crystal, symmetry, method, result
Hg2RhTaO6, C2, DFT-r2SCAN, formation energy from the elements -1.4 eV/atom
HfVF6, Fm-3m, DFT-HSE06, magnetic moment 0.0 μ_B/atom
RbCa2InI6, P21/m, r2SCAN+rVV10, V/N 40 A^3/atom
YPd2Pt, P4/mmm, DFT-r2SCAN, density ρ 12.01 g/cc; energy relative to the most stable decomposition products -4 meV/atom; cohesion energy 5.45 eV/atom; density of states at the Fermi level 0.48 per eV per atom
LaMnI, P-3m1, r2SCAN+rVV10, formation energy from the elements -0.8 eV/atom
CsFeF3, P-1, r2SCAN+U, calculated minimum direct band gap 3.17 eV
beta-vanadia, -, r2SCAN+rVV10, shear modulus G 47.8 GPa
cuprous thiocyanate, P6_3mc, DFT-r2SCAN, magnetic moment 0.0 μ_B/atom
nickel cobalt sulphide, Fd-3m, DFT-r2SCAN, formation energy from the elements -0.5 eV/atom
La3SbSe3, R3c, DFT-r2SCAN, r2SCAN high-frequency relative permittivity 12.01
butter of antimony, Pnma, DD-RSH-CAM with spin-orbit coupling, calculated excess of the smallest direct bandgap over the fundamental bandgap at the DD-RSH-CAM level 0.03 eV
Ba2RuO3(BO3), P4bm, DFT-r2SCAN, magnetic moment 0.0 μ_B/atom